First-principles data

LC-ωPBE predicts that ordered Ge1.5Si1.5N4 (space group R3) (uniaxial strain ε = +1.5% along [0001]) has a calculated smallest direct gap of 10.59 eV.
r2SCAN gives O6SnTa2 (space group C2/c) (uniaxial strain ε = -1% along [010]) a calculated smallest direct gap of 2.450 eV.
OFR2 gives Os2Sb2TeS (space group P-1) (-1.2% uniaxial strain along [010]) a calculated smallest direct gap of 0.941 eV.
MS0 gives Na2S2Sr (space group P-3m1) a calculated smallest direct gap of 3.914 eV.
r2SCAN predicts that Lu2OS2 (space group P21/c) (at 10 GPa) has a calculated smallest direct gap of 2.950 eV.
HSE06+D3 predicts that CO (space group Pnma) (at 1 GPa) has a calculated smallest direct gap of 7.210 eV.
EV93 gives Cs2S3Si (space group C2/m) a calculated smallest direct gap of 3.399 eV.
r2SCAN gives BrGaO3Pb2 (space group P4/nmm) (under 9 GPa pressure) a calculated smallest direct gap of 2.185 eV.